TaW6Ti [P4/mmm]; HSE06 hybrid DFT; compression modulus 285 GPa
Ta6W5Mo [Immm]; MACE-MPA-0 (machine-learned potential); compression modulus 291 GPa
double perovskite Cs2NaTbCl6; DFT (PBEsol); compression modulus 21 GPa
In2Al4As3P3 [P3m1]; DFT (PBEsol); compression modulus 73 GPa
Hf8NiCu3 [P4/mmm]; PET-OMat-S (machine-learned potential); compression modulus 120 GPa
Ti2CoNiGe2 [Pmc21], on the lattice of Ti2CoIrGe2; r2SCAN meta-GGA; compression modulus 133 GPa
rock salt titanium monocarbide; r2SCAN meta-GGA; compression modulus 262 GPa; vs expt.: bulk modulus 242 GPa (cubic, polycrystal, 293 K)
Sc4MoIr3 [I4/mmm]; PET-OMat-S (machine-learned potential); compression modulus 144 GPa
GdI3O9 [P21/c]; DFT (PBEsol); compression modulus 40 GPa
Mg5HgSe3Te3 [P3m1]; SevenNet-l3i5 (machine-learned potential); compression modulus 36 GPa
Nb3WSi2C6 [P3m1]; MACE-MPA-0 (machine-learned potential); compression modulus 170 GPa
W5Cr4 [I4/mmm]; SevenNet-0 (machine-learned potential); compression modulus 254 GPa